Computed values

1. LiGaGe-type LiBeSb [P6₃mc, no. 186]: HSE06+D3 computed band gap 1.25 eV
2. Hg2Cd2ZnSe5 [C2]: hybrid DFT (HSE06) computed band gap 0.93 eV
3. MgHfO₃ [R3c, no. 161]: DD-r2SCANH with spin-orbit coupling computed band gap 8.16 eV
4. P₄O₆ [P2₁/m, no. 11]: hybrid DFT (HSE06) computed band gap 4.82 eV
5. LaBiO₂I₂ [P4mm, no. 99]: hybrid DFT (HSE06) computed band gap 2.33 eV
6. InS [P3m1, no. 156]: vdW-DF-cx computed band gap 0.44 eV [measured: InS (orthorhombic, Pnnm): band gap = 1.9 eV]
7. MnGaAl [Amm2, no. 38]: DFT (r2SCAN) computed band gap 0.00 eV
8. Ca2AsCl [R-3m]: hybrid DFT (HSE06) computed band gap 2.05 eV